First-principles data

Q: What does r²SCAN+rVV10 give for Rb3SeS4 (space group P-4c2)?
A: The net spin moment is 0.00 μ_B/atom.

Q: What does DFT-r2SCAN give for In5O18Sc3Sn2Zn2 (space group P3, No. 143)?
A: The net spin moment is 0.00 μ_B/atom.